Calculated properties

We ran r2SCAN meta-GGA on Ba3O5Sc2Te [P4/mmm, #123] and found that its effective mass of electrons in the (001) plane is 0.82 m0 and its electron effective mass m_e* along the c direction is 0.40 m0.
When Ni6SiSn [P4/mmm, #123] is calculated with r2SCAN meta-GGA, the interband ε_2 at 3 eV is 8.4 and the interband ε_2 at 5 eV is 8.0.
We ran r2SCAN meta-GGA on CaO3Te [Pnma, #62] and found that its valence-band separation E_v1 − E_v2 is 0.00 eV.
When Co4Ga5Zn [P4/mmm, #123] is calculated with r2SCAN meta-GGA, the elastic constant C11 is 207 GPa, the elastic constant C12 is 131 GPa, the elastic constant C13 is 120 GPa, the elastic constant C33 is 182 GPa, the elastic constant C44 is 86.9 GPa and the elastic constant C66 is 85.1 GPa.